With PBE, we obtain for CrPt3 in Pm-3n a total magnetic moment per atom of 0.00 μB/atom. In the lab, CrPt3 (Cu3Au type, Pm-3m) shows a saturation moment per atom of 0.545 μB (0 K, ordered state).